{"compound": "wurtzite ZnO", "space_group": "P63mc", "system": "S on O's site next to a vacancy of Zn, charge +1, spin 1/2, about C1 symmetry, nucleus: Zn with 3 O at 1.92 to 1.93 Å and 1 S at 2.69 Å, 2.69 Å from the atom with the most spin", "method": "HSE06 hybrid DFT", "quadrupole coupling constant of ⁶⁷Zn [MHz]": 45.6, "asymmetry parameter of the electric-field-gradient (EFG) tensor": 0.12, "Voronoi spin population of the atom [electrons]": 0.060, "net s-electron spin within the atom's projector augmented-wave sphere [electrons]": 0.002, "site-projected net spin of p character (PAW sphere) [electrons]": 0.014, "Nd↑ − Nd↓ in the atom's PAW sphere [electrons]": 0.011}